{"formula": "TiCu₂", "sg": "P6/mmm", "xc": "GGA-PBEsol", "calculated E_gap [eV]": 0.00}
{"formula": "Pd₃Cu₂Sb", "sg": "Cmmm", "xc": "HSE06", "calculated E_gap [eV]": 0.00}
{"formula": "Y₂GaSn₂", "sg": "Immm", "xc": "GGA-PBEsol", "calculated E_gap [eV]": 0.00}
{"formula": "OsAl₂", "sg": "Pnma", "xc": "TASK", "calculated E_gap [eV]": 0.00}